compound & space group & case & method & electron affinity [eV] & experiment \\
\hline
SiO2 & - & (001) film, about 9 Å thick, with Se for the outermost O & DFT (PBE) & 4.04 & - \\
TlGaAlP3 & Imm2 & (010) surface, 4.0 Å film & HSE06@PBE & 3.62 & - \\
trigonal ordered Ge$_{0.25}$Si$_{0.75}$ & P3m1 & (11-20) surface, 3.9 Å thick hydrogen-passivated film & DFT (PBE) & 2.47 & - \\
orthorhombic SnSi$_{2}$ & Imm2 & (010) surface, 18.4 Å thick hydrogen-passivated film & DFT (PBEsol) & 3.97 & - \\
orthorhombic ordered Sn$_{0.5}$Ge$_{0.5}$O$_{2}$ & Cmmm & (010) surface, thickness t = 9.8 Å & PBE0@PBE & 5.74 & - \\
rock-salt lead telluride & Fm-3m & (001) surface, thickness t = 16.1 Å & DFT (PBE) & 3.84 & PbTe (Fm-3m): electron affinity = 4.7 eV \\
monoclinic ordered PbSe$_{0.8}$Te$_{0.2}$ & C2/m & (110) surface, thickness t = 8.2 Å & WC & 3.77 & - \\
tetragonal ordered Mg$_{0.5}$Zn$_{0.5}$O & I4$_{1}$/amd & (001) surface, thickness t = 6.5 Å & DFT-LDA & 3.84 & - \\